Calculated properties

Y6Ru4AgAu in I4/mmm by WC (remark: doubtful: it includes the strain energy of another functional's geometry) => energy of mixing ΔE_mix (reference states: Y₃Ru₂Au and Y₃Ru₂Ag, both in space group P4/mmm) -0.765 meV/atom